| Formula | Symmetry | Method | Softest optical mode frequency at q = 0 (negative if unstable) [1/cm] |
|---|---|---|---|
| ScPdAs | F-43m | SevenNet-l3i5+D3(BJ) (machine-learned potential) | 175.4 |